DFT results

We ran PBE+U on CuFeW2O8 (space group C2/c) and found that its net magnetic moment is 0.42 μB per atom.

We ran LDA on BiTaC2 (space group R3m) and found that its volume is 18.3 Å³ per atom.

We ran r²SCAN on TiTaO<sub>4</sub> (space group #113) (-2.25% biaxial strain in the (001) plane) and found that its largest spin moment on one atom is 0.814 μB, its energy relative to the unstrained cell is 13.88 meV/atom and its mean in-plane stress, positive in tension is -8.552 GPa.

When Zn3SSeTe (space group P3m1) is calculated with revPBE+D3, the formation energy is -0.60 eV per atom.

We ran Stillinger-Weber (force field) on Hg4SeTe2S (space group Aem2) (-2.25% biaxial strain in the (001) plane) and found that its energy relative to the unstrained cell is 5.433 meV/atom and its mean in-plane stress, positive in tension is -1.298 GPa.

We ran MACE-MPA-0 (machine-learned potential) on Mn<sub>3</sub>Cu<sub>3</sub>HgAl<sub>5</sub> (space group #99) and found that its volume is 13.7 Å³ per atom.

We ran PBE on TiAlAs (space group #43) and found that its volume is 16.0 Å³ per atom.

We ran LDA on Zn<sub>5</sub>S<sub>3</sub>SeTe (space group #160) and found that its bulk modulus is 74 GPa.

We ran HSE06@PBE on Te<sub>6</sub>O<sub>11</sub>Br<sub>2</sub> (space group #63) (+4.5% shear strain between [001] and [010]) and found that its calculated band gap is 3.63 eV.

We ran SevenNet-l3i5 (machine-learned potential) on ordered Mg<sub>0.5</sub>Cd<sub>0.5</sub>Te (space group #122) and found that its energy relative to the Cm structure is -2.29 meV/atom.

When β-CsSnI<sub>3</sub> is calculated with r²SCAN, the mean electron effective mass is 0.12 electron masses.

When MoReS<sub>2</sub>Se<sub>2</sub> (space group #156) is calculated with vdW-DF-C09, the density of states within about 0.2 eV of the Fermi level is 0.499 states/eV per atom.

We ran PBE on a two-dimensional structure of GeBiSbTe₄ (remark: doubtful) and found that its electron affinity is 4.63 eV.

We ran rigid-ion Morse (force field) on cuprite (Cu<sub>2</sub>O) (+2.4% biaxial strain in the (111) plane, other dimensions held) and found that its lowest optical phonon at the zone centre (negative if imaginary) is 54.63 cm⁻¹.

When HfZr<sub>3</sub>CN<sub>3</sub> (space group #156) (+1.5% shear strain between [1-100] and [0001]) is calculated with r²SCAN, the mean distance to the nearest neighbour is 2.268 Å, the shortest distance from Zr to its first shell of neighbours is 2.272 Å and the longest distance from Zr to its first shell of neighbours is 2.385 Å.

We ran HSE06@PBE on SrCaZr2O6 (space group P4/mmm) and found that its calculated smallest direct gap is 5.597 eV.

We ran WC on In<sub>2</sub>GaAlO<sub>6</sub> (space group #187) and found that its calculated smallest direct gap is 2.096 eV.

When W<sub>2</sub>MoSi<sub>6</sub> (space group #21) (+3% uniaxial strain along [100]) is calculated with MACE-MPA-0 (machine-learned potential), the volume is 13.6 Å³ per atom.

We ran PBEsol on SrSiSb (space group #146) and found that its volume is 29.1 Å³ per atom.

We ran PBEsol on RhAl3 (space group P-6m2) and found that its density of states within about 0.2 eV of the Fermi level is 0.485 states/eV per atom and its mean Fermi velocity is 5.332 10⁵ m/s.

We ran LDA on Ti<sub>3</sub>NiSi<sub>8</sub> (space group #221) and found that its volume is 15.8 Å³ per atom.

When SbAuNAs (space group R3m) (at 3 GPa) is calculated with MACE-MPA-0 (machine-learned potential), the volume is 20.7 Å³ per atom.

When Ge<sub>3</sub>C (space group #156) is calculated with PBEsol, the lowest optical phonon at the zone centre (negative if imaginary) is 62.78 cm⁻¹.

We ran MACE-MPA-0 (machine-learned potential) on VWCN (space group Pmm2) and found that its lowest optical phonon at the zone centre (negative if imaginary) is 146.5 cm⁻¹.

We ran PET-OMat-S (machine-learned potential) on cubic perovskite PbTiO<sub>3</sub> and found that its shear modulus (Hill average) is 89.34 GPa, its Young's modulus (Hill average) is 228.1 GPa, its elastic constant C11 is 277.9 GPa, its elastic constant C12 is 116.2 GPa, its elastic constant C44 is 95.50 GPa and its Poisson's ratio (Hill average) is 0.277. Experiment gives it a C11 of 234 GPa (cubic paraelectric, 783 K) and a C44 of 62 GPa (cubic paraelectric, 783 K). Experiment gives PbTiO3 (P4mm) a Young's modulus of 81 GPa (298 K). Experiment gives PbTiO3 (perovskite, P4mm) a Poisson's ratio of 0.2 (ceramic, approximate).

When Al₂YLuO₆ (space group Pmma) (Pmma order with 33% unlike pairs) is calculated with HSE06 (remark: doubtful: it includes the strain energy of another functional's geometry), the energy relative to the Imm2 order is 0.699 meV/atom.

When La<sub>2</sub>ScAlO<sub>6</sub> (space group #12) (on the lattice of La2LuAlO6) is calculated with PBEsol, the hole mass (harmonic mean over directions) is 1.408 m_e.

When ordered In<sub>0.75</sub>Ga<sub>0.25</sub>P (space group #38) (Amm2 order) is calculated with PBEsol, the volume is 24.0 Å³ per atom.

When ThFeSe<sub>3</sub> (space group #63) is calculated with PBEsol, the volume is 19.5 Å³ per atom.

We ran PBEsol on TiS<sub>2</sub> (space group #164) (+3% biaxial strain in the (0001) plane) and found that its calculated band gap is 0.00 eV. When unstrained TiS2 (P-3m1) is measured, the band gap is 0.2 eV (approximate, degenerate semiconductor).

When ScNbAs<sub>2</sub> (space group #187) (at 2.5 GPa) is calculated with PBEsol, the lattice constant a is 3.624 Å, the lattice constant c is 12.79 Å, the density is 6.568 g/cm³, the mean distance to the nearest neighbour is 2.609 Å, the shortest distance from Sc to its first shell of neighbours is 2.617 Å and the longest distance from Sc to its first shell of neighbours is 2.685 Å.

We ran mBJ on GeSi<sub>2</sub> (space group #8) (at 2 GPa) (remark: doubtful) and found that its mean electron effective mass is 0.31 electron masses.